Calculated properties

BaAl2ZrO6 (I-42m), on the lattice of SrAl2ZrO6
functional: PBE
average nearest-neighbor distance: 2.000 Å
average distance from the Ba site to its 20 nearest neighbors: 2.901 Å

InS, sheet, +1.5% biaxial strain in its plane
functional: PBEsol
average nearest-neighbor distance: 2.531 Å
vertical height h between the lowest and highest atoms: 5.093 Å
minimum first-shell distance around S: 2.531 Å
maximum distance from S to its first-shell neighbors: 2.531 Å

AuO₂ (#69), (001)-plane biaxial strain: +3%, cell clamped out of plane
functional: r²SCAN+rVV10
average nearest-neighbor distance: 1.977 Å
minimum first-shell distance around O: 1.977 Å
maximum distance from O to its first-shell neighbors: 1.977 Å

Re₂SSe₃, 2D slab
functional: r2SCAN
average nearest-neighbor distance: 2.445 Å
vertical height h between the lowest and highest atoms: 3.498 Å
a: 3.125 Å
b-axis lattice constant: 5.900 Å
average distance from the Re site to its 6 nearest neighbors: 2.504 Å

GaInSe₂ (#140), +2.4% strain along the [100] axis, no transverse cell relaxation
functional: LDA
average nearest-neighbor distance: 2.592 Å
minimum first-shell distance around In: 3.104 Å
maximum distance from In to its first-shell neighbors: 3.340 Å

HfO₂ (#137)
functional: PBE
remark: doubtful
average nearest-neighbor distance: 2.064 Å
average distance from the Hf site to its 4 nearest neighbors: 2.064 Å

LaY2LuO6 (Pm), +6.75% shear strain between [001] and [010]
functional: PBEsol
average nearest-neighbor distance: 2.247 Å
minimum first-shell distance around La: 2.295 Å
maximum distance from La to its first-shell neighbors: 2.753 Å

Si₄Ta₅TiZr₂ (#35), -3% strain along the [010] axis, no transverse cell relaxation
functional: r2SCAN
average nearest-neighbor distance: 2.610 Å
minimum first-shell distance around Si: 2.552 Å
maximum distance from Si to its first-shell neighbors: 2.668 Å

HfSSe, 2D slab
functional: LDA
average nearest-neighbor distance: 2.550 Å
vertical height h between the lowest and highest atoms: 3.185 Å
a: 3.638 Å
b-axis lattice constant: 6.282 Å
average distance from the Hf site to its 6 nearest neighbors: 2.579 Å

AsBiCdSn (#160), in the CdSnSbBi lattice
functional: PBE
average nearest-neighbor distance: 2.785 Å
average distance from the As site to its 4 nearest neighbors: 2.742 Å

S₄VW, 2D slab
functional: PBE
average nearest-neighbor distance: 2.374 Å
vertical height h between the lowest and highest atoms: 3.051 Å
a: 3.188 Å
b-axis lattice constant: 5.534 Å
average distance from the V site to its 6 nearest neighbors: 2.367 Å

SiGe3N4O2 (P1), +1.6% uniaxial strain along [010], other dimensions held
functional: PBE
average nearest-neighbor distance: 1.750 Å
minimum first-shell distance around Si: 1.645 Å
maximum distance from Si to its first-shell neighbors: 1.755 Å

S₄Se₂Ti₂V, 2D slab
functional: PBE
average nearest-neighbor distance: 2.422 Å
vertical height h between the lowest and highest atoms: 3.043 Å
a: 3.386 Å
b-axis lattice constant: 17.62 Å
average distance from the Ti site to its 6 nearest neighbors: 2.476 Å

GaNaSSe, 2D slab
functional: PBEsol
average nearest-neighbor distance: 2.575 Å
vertical height h between the lowest and highest atoms: 5.826 Å
a: 3.764 Å
average distance from the Na site to its 4 nearest neighbors: 2.771 Å

rutile IrO₂, (110)-plane biaxial strain: +1.5%, cell clamped out of plane
functional: PBE
average nearest-neighbor distance: 1.995 Å
minimum first-shell distance around O: 1.981 Å
maximum distance from O to its first-shell neighbors: 2.036 Å

Fe6Co (C2/m), -1.5% uniaxial strain along [001], other dimensions held
functional: PBE
average nearest-neighbor distance: 2.425 Å
minimum first-shell distance around Co: 2.425 Å
maximum distance from Co to its first-shell neighbors: 2.452 Å